In₄BiSb₃ (#107), P = 1 GPa / DFT (r2SCAN) / change in volume -3.653 %